First-principles data

Q: What does PBE0-D3(BJ)//ωB97X-D3(BJ) give for the gas-phase reaction e + SiHCl → SiCl + H⁺ + 2e (remark: not checked against measurements)?
A: The thermochemical threshold at 0 K is 16.58 eV.

Task: estimate the PBEsol result for polar orthorhombic (Pca21) ZrO2 with La on 12.5% of the cation sites and F on 6.25% of the anion sites (stress-free, one quasi-random Zr28La4O60F4 cell, uniform polarization reversal through the tetragonal structure) (remark: the same calculation in r2SCAN+rVV10 missed its lab check; real films switch at far lower fields).
Answer: Ec (intrinsic, max. path slope, forward) 7.9 MV/cm and backward-switching intrinsic Ec, from the steepest gradient of the energy–polarization path 3.6 MV/cm

Task: estimate the r2SCAN result for rs-AlN with 4.17 cation% Mg and 4.17 cation% Ti (stress-free, one quasi-random Al44Mg2Ti2N48 cell) (remark: the same calculation in r2SCAN+rVV10 missed its lab check).
Answer: energy difference from the wurtzite phase, E − E_wurtzite 297.0 meV per formula unit

Task: estimate the RPBE on r²SCAN+rVV10 geometries result for a short-circuited Ru(0001)/ZrO2(001)/Ru(0001) capacitor with a polar Pca2_1 film (8 cation planes thick, hcp Ru strained to fit the film, abrupt single-domain model, polarization counted from cubic fluorite) (remark: the same calculation in HSE06 missed its lab check; the electrode is strained by up to 5.5%).
Answer: electron barrier height for polarization directed away from the interface 1.76 eV, electron Schottky barrier height with polarization pointing toward the interface 1.94 eV, hole Schottky barrier height with polarization pointing away from the interface 2.19 eV and hole barrier Φh at the interface with positive bound polarization charge 2.01 eV